DFT results

compound, space group, case, method, remark, result
cubic Al2 Pd1, Fm-3m, -, WC+SOC, -, density of states N(E) averaged over approximately EF ± 0.2 eV 0.380 states/eV per atom; Fermi-surface average of vF 10.50 10⁵ m/s
trigonal Cd3 Se3 Te1 Zn1, P3m1, -, Stillinger-Weber (force field), -, lowest q = 0 optical phonon frequency ν_opt (minus sign if imaginary) 46.45 1/cm
Sc2InGaO6, R3, -, DFT (PBE), doubtful, hole effective mass (harmonic mean over directions) 1.536 m_e
tetragonal Co1 Sn2, I4/mcm, +1.5% biaxial strain parallel to (001), DFT-LDA, -, density of states N(E) averaged over approximately EF ± 0.2 eV 0.499 states/eV per atom
As1 Cr1 Se4, -, "two-dimensional crystal, strained -1.5% along both in-plane axes", DFT (PBEsol), -, average distance from each atom to its closest neighbor 2.458 angstrom; thickness between the outermost atoms 3.002 angstrom; minimum distance from Cr to its nearest neighbors 2.436 angstrom; longest center-to-vertex distance in the Cr coordination polyhedron 2.450 angstrom
hexagonal Ge3 Hf3 Ti2, P63/mcm, -, DFT (PBEsol), -, average volume per atom 17.2 Å3/atom
CoZrH3, Cmcm, no spin, LDA (VWN), doubtful: it includes the strain energy of another functional's geometry, ΔE vs. the FM-initialized calculation -1.03 meV per Co atom
trigonal In4 S1 Se2 Te1, P3m1, -, PBE+D3(BJ), doubtful: the gap is so narrow that the bands may be inverted, hole effective mass (harmonic mean over directions) 0.183 m_e
hexagonal Cr1 N2 W1, P-6m2, -1.5% biaxial strain parallel to (0001), PET-OMat-S (machine-learned potential), -, average volume per atom 9.3 Å3/atom
trigonal Mo1 Re1 S3 Te1, P3m1, pressurized to 1 GPa, PBE+D3(BJ), -, ΔV/V -2.039 %
orthorhombic Ge1 Si1 Ta1 Zr1, Pmmm, -, DFT (PBE), -, average volume per atom 17.6 Å3/atom
In1 Te1, -, "two-dimensional crystal, with the lattice vectors of InSe", DFT (PBEsol), -, average distance from each atom to its closest neighbor 2.765 angstrom; thickness between the outermost atoms 5.847 angstrom; mean distance between the tellurium site and the 3 closest atoms 2.779 angstrom